Computed values

hexagonal intermetallic TiNiGa in P$\bar{6}$2m | LDA | electronic density of states near the Fermi level (within about 0.2 eV) 0.666 states/eV per atom